Formula	Symmetry	Case	Method	Remark	CBM effective mass [mₑ]
Ba$_4$MgO$_5$	I4/m	-	DFT-r2SCAN	doubtful	0.70
nitrogen	P6$_3$/mmc	-2% biaxial strain in the (0001) plane	HSE06+D3	-	1.51
InScN2	P-3m1	on the lattice of GaScN2	DFT-r2SCAN	-	0.26
LiCuZnHfS$_4$	P222	-1% uniaxial strain along [010]	TPSS	-	0.51
RbK4CuAs2	R-3m, No. 166	-	rSCAN	-	0.23
YNbIr$_2$Sb$_2$	Pmn2$_1$	-	BLYP	-	0.68
Na$_2$InBiBr$_6$	R3	-	DFT-HSE06	-	0.88
CsRbNaYCl$_6$	F$\bar{4}$3m	-2.4% biaxial strain in the (001) plane, other dimensions held	DFT-PBEsol	-	1.23